With RPBE//r2SCAN+rVV10, we obtain for the ligand transfer F* + HCOOH → HCOO* + HF, which hands HCOO to a top Zr atom (originally bonded to 5 F and 3 O) on m-ZrO2(-111) fluorinated to 18.0 F per nm² (A = 1.33 nm² per surface cell) (remark: r2SCAN+rVV10 missed its lab check on barriers; the product has a lower form; the starting site has a lower form; the surface is metastable, as it has a lower form) a maximum energy climb along the path through desorption, from any state to a later one of 1.20 eV.